{"formula": "ring-C5 adsorbed on Ru(0001)", "case": "ring-C5: a ring of bare carbon atoms", "xc": "RPBE//rev-vdW-DF2", "remark": "the same calculation in rev-vdW-DF2 missed its lab check", "formation energy referenced to gas-phase CH4 and H2 [eV]": 10.56}